- diamond cubic Si (Fd-3m), Bi on Si's site next to C on Si's site, charge -1, Cs but nearly C3v symmetry, local vibrational mode: the highest of 2: PBEsol at r²SCAN's lattice harmonic vibrational frequency (64-site supercell, single k-point) 764 cm-1
- 4H-SiC (P6_3mc, No. 186), O–Ga defect pair (O_i–Ga_Si), 4H polytype, charge +1, Cs symmetry, local vibrational mode: the 3rd highest of 3, mainly a stretch of Si-O, in a phonon gap: RPBE at r²SCAN's lattice (remark: its lab check passed, but had no case like this) harmonic vibrational frequency 689 cm-1
- gaseous AsCl2⁺, singlet, cation of: arsenic dichloride: ωB97X-D3(BJ) harmonic frequency ω_1 (of 3 modes, lowest first) 196 cm-1, harmonic frequency ω_2 (of 3 modes, lowest first) 510 cm-1, harmonic frequency ω_3 (of 3 modes, lowest first) 520 cm-1
- bixbyite In2O3, N interstitial (N_i), charge +2, C1 symmetry, local vibrational mode: the 3rd highest of 3, mostly of atoms other than the defect's N: PBEsol at r²SCAN's lattice (remark: its lab check passed, but had no case like this) harmonic vibrational frequency 740 cm-1
- pristine Ru(0001) slab, band of the symmetric Ru-F stretch of F bonded to three Ru (one mode per cell) at the reacting site before the step F* + BF2* → BF3 (earlier: BF3 dissociates at its bond to F), simulation cell of 1.0 nm²: rev-vdW-DF2 (remark: such values missed their lab check in r2SCAN+rVV10) harmonic frequency 369 cm-1
- β-Si3N4(0001) with 6.0 NH2 and 6.0 NH per nm², band of the rock of NH2 bonded to two Si (one mode per cell) at the reacting site before the step N-MoF5* + NH3 → N-MoF4(NH2)* + HF (earlier: MoF6 binds at N-H and loses F as HF; one surface proton had also moved), 1.5 nm² cell: rev-vdW-DF2 (remark: such values missed their lab check in r2SCAN+rVV10; less sure, as it couples to atoms that were held) harmonic frequency 770 cm-1
- quartz (SiO2) (P3_221, No. 154), H–Ge defect pair (H_i–Ge_Si), charge -1, C1 symmetry, local vibrational mode: the highest of 2, mainly a stretch of O-H: r2SCAN (remark: the structure may be metastable in r2SCAN; rough, as the stretch pulls hard on its neighbours) harmonic vibrational frequency 3303 cm-1, harmonic vibrational frequency of the deuterated defect (H → D) 2411 cm-1, ¹⁸O-labelled mode wavenumber in the harmonic approximation (label replacing one ¹⁶O at 0.98 Å from the H of the defect) 3291 cm-1
- periclase (MgO), H–B defect pair (H_i–B_Mg), charge +2, Cs symmetry, local vibrational mode: the 4th highest of 7, a bend or wag of H across its bond to O: r2SCAN harmonic vibrational frequency 944 cm-1, ω_harm (defect B: ¹¹B → ¹⁰B) 946 cm-1
- ordered Hf0.5Zr0.5O2 (Pc, No. 7), H–vacancy defect pair (H_i–V_Hf), polar orthorhombic phase, Hf and Zr in alternate (001) planes, charge -3, C1 symmetry, local vibrational mode: the 2nd highest of 2, a bend or wag of H across its bond to O: r2SCAN harmonic vibrational frequency 848 cm-1, ¹⁸O-labelled mode wavenumber in the harmonic approximation (label replacing one ¹⁶O at 0.97 Å from the H of the defect) 843 cm-1
- GaN(0001) with a full mixed monolayer on the first-layer Ga atoms (75% NH2, 25% NH3), band of the torsion of NH2 bonded to Ga (the highest in wavenumber of 4 such; one mode per cell), simulation cell of 1.0 nm²: PBEsol (remark: the slab has an unscreened polarization field) harmonic frequency 573 cm-1
- β-Ga2O3, N interstitial (N_i), charge +2, C1 symmetry, local vibrational mode: the highest of 2, mainly a stretch of O-N: RPBE at r²SCAN's lattice (remark: its lab check passed, but had no case like this) harmonic vibrational frequency 1224 cm-1
- alpha-Al2O3, H–vacancy defect pair (H_i–V_O), charge +1, C2 symmetry, local vibrational mode: the highest of 3: PBEsol at r²SCAN's lattice (remark: the H fills the vacancy) harmonic vibrational frequency 1259 cm-1
- monoclinic HfO2, Mg-on-Hf substitution (Mg_Hf), charge 0, C1 symmetry, local vibrational mode: the only one, mainly a stretch of O-O: RPBE at r²SCAN's lattice (remark: its lab check passed, but had no case like this; may lie within the host's longitudinal optical band) harmonic vibrational frequency 826 cm-1
- gaseous Pt(CO), name: carbonylplatinum: ωB97X-D3(BJ) harmonic frequency ω_1 (of 4 modes, lowest first) 400 cm-1, harmonic frequency ω_2 (of 4 modes, lowest first) 401 cm-1, harmonic frequency ω_3 (of 4 modes, lowest first) 569 cm-1, harmonic frequency ω_4 (of 4 modes, lowest first) 2160 cm-1
- cubic Y2O3, H–Al defect pair (H_i–Al_Y), charge +1, C1 symmetry, local vibrational mode: the 4th highest of 6: r2SCAN (remark: its lab check passed, but had no case like this; the structure may be metastable in r2SCAN; may lie within the host's longitudinal optical band) harmonic vibrational frequency 644 cm-1
- sinoite (Si2N2O), H–vacancy defect pair (H_i–V_O), charge +1, Cs symmetry, local vibrational mode: the 2nd highest of 2, a bend or wag of H across its bonds to Si and Si, in a phonon gap: HSE06 at r²SCAN's lattice (remark: its lab check passed, but had no case like this; the H fills the vacancy) harmonic vibrational frequency 840 cm-1
- ZnGaInO4 (P2/m, No. 10), O–H defect pair (O_i–H_i), Ga and Zn ordered in rows, charge -1, C1 but nearly Cs symmetry, local vibrational mode: the 2nd highest of 4 found about its light atoms, a bend or wag of H across its bond to O: r2SCAN (remark: the defect has a further local mode, which wasn't calculated) harmonic vibrational frequency 831 cm-1, harmonic wavenumber after ¹⁶O → ¹⁸O isotopic substitution of the defect's oxygen 825 cm-1, harmonic LVM frequency (¹⁸O instead of ¹⁶O on one atom 2.36 Å away from the defect oxygen) 829 cm-1
- amorphous Ta2O5 with 4.7 OH per nm², band of the O-H stretch of hydrogen-bonded OH bonded to Ta (one mode per cell), 1.3 nm² cell: r²SCAN+rVV10 (remark: such values missed their lab check in r2SCAN+rVV10; one small patch, and a learned potential made the glass) harmonic frequency 3485 cm-1, harmonic frequency with H replaced by D 2539 cm-1
- zinc blende InP, vacancy–Si defect pair (V_In–Si_In), charge -2, Cs symmetry, local vibrational mode: the highest of 6 found about its light atoms, mainly a stretch of P-Si: PBEsol at r²SCAN's lattice (remark: further local modes may be missing) harmonic vibrational frequency (64-site supercell, single k-point) 434 cm-1
- gaseous SnF2Cl⁺, singlet, cation of: chlorodifluorotin: ωB97X-D3(BJ) harmonic frequency ω_1 (of 6 modes, lowest first) 116 cm-1, harmonic frequency ω_2 (of 6 modes, lowest first) 143 cm-1, harmonic frequency ω_3 (of 6 modes, lowest first) 163 cm-1, harmonic frequency ω_4 (of 6 modes, lowest first) 464 cm-1, harmonic frequency ω_5 (of 6 modes, lowest first) 730 cm-1, harmonic frequency ω_6 (of 6 modes, lowest first) 746 cm-1
- (0001)-oriented hexagonal La2O3 with a hydroxylated surface (OH coverage: 10.0 nm⁻²), band of the O-H stretch of hydrogen-bonded OH bonded to two La (one mode per cell), simulation cell of 1.2 nm²: PBEsol (remark: such values missed their lab check in r2SCAN+rVV10; one of several forms of this termination) harmonic frequency 3478 cm-1
- gaseous CF2⁺, doublet, cation of: difluorocarbene: ωB97X-D3(BJ) harmonic frequency ω_1 (of 3 modes, lowest first) 646 cm-1, harmonic frequency ω_2 (of 3 modes, lowest first) 1381 cm-1, harmonic frequency ω_3 (of 3 modes, lowest first) 1698 cm-1
- gaseous WO2S⁻, doublet, anion of: dioxosulfidotungsten: ωB97X-D3(BJ) harmonic frequency ω_1 (of 6 modes, lowest first) 67 cm-1, harmonic frequency ω_2 (of 6 modes, lowest first) 203 cm-1, harmonic frequency ω_3 (of 6 modes, lowest first) 304 cm-1, harmonic frequency ω_4 (of 6 modes, lowest first) 517 cm-1, harmonic frequency ω_5 (of 6 modes, lowest first) 938 cm-1, harmonic frequency ω_6 (of 6 modes, lowest first) 988 cm-1
- gaseous CI3, name: triiodomethyl radical: ωB97X-D3(BJ) harmonic frequency ω_1 (of 6 modes, lowest first) 86 cm-1, harmonic frequency ω_2 (of 6 modes, lowest first) 109 cm-1, harmonic frequency ω_3 (of 6 modes, lowest first) 109 cm-1, harmonic frequency ω_4 (of 6 modes, lowest first) 215 cm-1, harmonic frequency ω_5 (of 6 modes, lowest first) 783 cm-1, harmonic frequency ω_6 (of 6 modes, lowest first) 783 cm-1
- gaseous NHF2, name: difluoroamine: ωB97X-D3(BJ) harmonic frequency ω_1 (of 6 modes, lowest first) 525 cm-1, harmonic frequency ω_2 (of 6 modes, lowest first) 962 cm-1, harmonic frequency ω_3 (of 6 modes, lowest first) 1053 cm-1, harmonic frequency ω_4 (of 6 modes, lowest first) 1346 cm-1, harmonic frequency ω_5 (of 6 modes, lowest first) 1489 cm-1, harmonic frequency ω_6 (of 6 modes, lowest first) 3402 cm-1
- gaseous RuF3⁻, quintet, anion of: ruthenium trifluoride: ωB97X-D3(BJ) harmonic frequency ω_1 (of 6 modes, lowest first) 58 cm-1, harmonic frequency ω_2 (of 6 modes, lowest first) 61 cm-1, harmonic frequency ω_3 (of 6 modes, lowest first) 121 cm-1, harmonic frequency ω_4 (of 6 modes, lowest first) 461 cm-1, harmonic frequency ω_5 (of 6 modes, lowest first) 464 cm-1, harmonic frequency ω_6 (of 6 modes, lowest first) 482 cm-1
- hydroxylated monoclinic ZrO2(-111), with 4.5 bridging OH per nm², band of the O-H stretch of OH bonded to two Zr (the higher in wavenumber of 2 such; one mode per cell) at the reacting site after the step O-H* + MoO2Cl2 → O-MoO2Cl* + HCl, 1.3 nm² cell: PBEsol (remark: such values missed their lab check in r2SCAN+rVV10; the product may have lower forms) harmonic frequency 3743 cm-1